Simulation summary

amorphous phase of InGaZnO₄, reaction Ga-O + HF → Ga-F + H-O of one molecule with one Ga-O bond, product side, one reacting bond of 1.84 Å picked for a low-energy TS, attacked Ga centre bearing 4 O, departing O bearing 3 Ga at 114° and 152° to the reacting bond by r2SCAN+rVV10 (remark: a learned potential made the glass; other bonds change too; the molecule falls apart with no barrier; the attacked bond doesn't fully break) -> QTAIM charge of the attacked Ga center 1.93 e, atoms-in-molecules (AIM) net charge of the leaving oxygen -1.32 e, Bader charge on the F atom of the molecule -0.82 e, net atomic charge of the transferred H from Bader analysis 0.64 e
methylated amorphous SiO₂ as a model for SiOCH, with 2.8 Si–CH₃ nm⁻² and 1.4 OH nm⁻², reaction acetone → C3H6O(CH3)* (in which the surface's Si-C bond parts, with what it took from the surface in brackets), 1.45 nm² supercell by optB88-vdW//r2SCAN+rVV10 (remark: not checked against measurements; one patch of a glass that a learned potential made; the slab may have a lower form) -> reaction energy from the separated reactants to the adsorbed products -1.49 eV
cubic Y2O3 (space group Ia-3), N on O's site next to interstitial H, in its lowest form at each charge by r2SCAN meta-GGA (remark: the pair may not be bound; not checked against measurements) -> minimum eigenvalue of the elastic dipole tensor P(q = -2), electron chemical potential at the VBM (positive for a defect that expands the host) 5.3 eV, intermediate principal value of the force dipole tensor (elastic dipole, positive for dilation of the crystal) in the -2 charge state, EF at the valence band top 7.9 eV, highest principal component of the elastic dipole tensor, P_max (charge state -2, Fermi level at the valence band maximum, positive for expansion of the host) 9.8 eV
gas-phase reaction AlMe2(StBu) → AlMe2(SH) + Me2C=CH2 by ωB97M-V//PBE0-D3(BJ) (remark: not checked against measurements) -> enthalpy of activation at 298 K (one step) 235.9 kJ mol⁻¹, ΔG^‡ for one step at 298 K, 1 bar 228 kJ mol⁻¹, ΔG^‡ for one step at 500 K, 1 bar 225 kJ mol⁻¹, ΔG^‡ for one step at 700 K, 1 bar 222 kJ mol⁻¹
the aqueous cleavage of the Ge-Si bond of GeH2(SiH3)-SiH3 (a cluster model of SiGe) by F⁻ with NH4⁺, 3 further explicit waters, etchant at 1 mol/L, its parts already together, direct path with no adduct by LC-ωPBE-D3(BJ)/SMD//B3LYP-D4 (remark: this method missed its lab check) -> G_rel of the reactant complex (RC) at 25 °C, with the infinitely separated reactants set to zero 28.1 kJ mol⁻¹, Gibbs energy of the first transition state relative to the separated reactants (Ge-F forms, Ge-O forms and Ge-Si breaks, 25 °C) 185.3 kJ/mol, ΔG of the intermediate vs. separated reactants (bond broken, new group bound to the center, 25 °C) 184.4 kJ mol⁻¹, ΔG of TS2 vs. separated reactants (H transfer, 25 °C) 181.7 kJ mol⁻¹, Gibbs free energy of the product complex relative to the separated reactants at 25 °C 63.8 kJ mol⁻¹
cluster of 3 Au atoms on Si(111) terminated by a single H on each top Si atom, minimum-energy geometry found, adsorbate–surface reaction allowed by rev-vdW-DF2 (remark: the same calculation in r2SCAN+rVV10 missed its lab check; it reacts with the surface, and a lower structure may well be missing) -> per-atom dissociation energy of the supported cluster into isolated adatoms 1.37 eV, excess energy per atom relative to the bulk metal 1.05 eV, cohesive energy per atom of the adsorbed cluster, including its bonding to the surface, vs. free atoms (positive = bound) 2.32 eV
the gas-phase reaction AlF3(AsH3) → AlF3 + AsH3 by a collision-limit estimate on ωB97M(2)//PBE0-D3(BJ) (remark: not checked against measurements) -> maximum possible log10 k∞ at 200 °C, k∞ in s⁻¹ 9.4, maximum possible log10 k∞ at 300 °C, k∞ in s⁻¹ 10.7, maximum possible log10 k∞ at 400 °C, k∞ in s⁻¹ 11.5
hexagonal La2O3 (space group P-3m1), Co on La's site, in its lowest form at each charge by HSE06 hybrid DFT (remark: the supercell may bias an open shell's anisotropy; not checked against measurements) -> dE_f/dε_∥ ((001) biaxial strain, tension positive, charge state -1, EF = E_VBM) 98 meV/%, dE_f/dε for uniaxial stress ∥ [100] (ε > 0 in tension, q = -1, EF = E_VBM, min. over orientations) 14 meV/%, formation energy change per unit tensile strain under [100] uniaxial stress, highest value over orientations, q = -1, EF at the valence band maximum 18 meV/%
a 6-atom Ni cluster on bare monoclinic HfO2(-111), unreacted with the surface by DFT (PBEsol) (remark: the same calculation in r2SCAN+rVV10 missed its lab check; the flat form isn't level) -> energy of the heaped or upright form less the flat-lying form -0.81 eV
surface reaction CH₃NH₂_ads → CH₃_ads + NH₂_ads at the Al/Rh-terminated (110) surface of RhAl by harmonic transition-state theory on rev-vdW-DF2 (remark: this method missed its lab check on barriers) -> lg(k_fwd/s⁻¹) at 200 °C -6.4, lg(k_fwd/s⁻¹) at 300 °C -3.1, lg(k_fwd/s⁻¹) at 400 °C -0.7, base-10 logarithm of the per-site reverse rate constant in s⁻¹ at 300 °C and unit coverages -3.3, log10 of the reaction probability per incident gas molecule at 300 °C -10.9
gas-phase reaction BiBr → Bi + Br by a collision-limit estimate on PBE0-D3(BJ) (remark: not checked against measurements; spin-orbit coupling is treated only roughly) -> maximum possible log10 k∞ at 200 °C, k∞ in s⁻¹ -13.7, maximum possible log10 k∞ at 300 °C, k∞ in s⁻¹ -8.8, maximum possible log10 k∞ at 400 °C, k∞ in s⁻¹ -5.3
P42/nmc tetragonal HfO₂, Pb on 6.25% of cation sites, compensating O vacancies on 3.12% of O sites, zero stress, one Hf₃₀Pb₂O₆₂ special quasirandom structure (SQS) by DFT (PBEsol) (remark: the same calculation in r2SCAN+rVV10 missed its lab check; the tetragonal cell is distorted, and is tetragonal only on average) -> energy relative to the polar orthorhombic Pca2_1 phase 14.4 meV per formula unit
isolated Pd atom on suspended defect-free graphene, strained 4% biaxially in tension by r2SCAN+rVV10 (remark: not checked against measurements) -> penetration barrier through the sheet from the landing site 9.32 eV
AbA/BaB/AbA/BaB-stacked 4-layer WS₂, stacking listed bottom to top, anions in uppercase by HSE06 on r2SCAN+rVV10 geometries (remark: not checked against measurements) -> proportion of the conduction-band-edge state localised in layer 1 from the bottom 14 %, proportion of the conduction-band-edge state localised in layer 2 from the bottom 36 %, proportion of the conduction-band-edge state localised in layer 3 from the bottom 36 %, proportion of the conduction-band-edge state localised in layer 4 from the bottom 14 %
Rh growth on Rh(211) by thermal ALD, half-cycle A: Rh(CH₂CHCH₂)₃, half-cycle B: H₂, doses: 10 Pa for 2 s then 100 Pa for 10 s, with 5 s purges by a mean-field microkinetic model on RPBE//rev-vdW-DF2 (worse than guessing on published processes) (remark: this model missed its lab check; every site acts as a step edge in the model; the precursor already loosens a ligand as it lands; the model has no sink for the precursor's carbon, so any that stays limits growth; self-limited growth) -> net growth per cycle (GPC) of Rh at 200 °C 1.1 atoms/nm², net growth per cycle (GPC) of Rh at 300 °C 1.3 atoms/nm², net growth per cycle (GPC) of Rh at 400 °C 0.86 atoms/nm²
single yttrium atom adsorbed on the Si/Y-terminated (001) face of YSi in the CrB structure, bulk-terminated surface by RPBE (remark: not checked against measurements; uses lower magnetic states in which it wasn't relaxed; this ideal face wouldn't be stable in equilibrium) -> effective formation energy with chemical potentials set by the stoichiometric bulk crystal at 300 °C 1.46 eV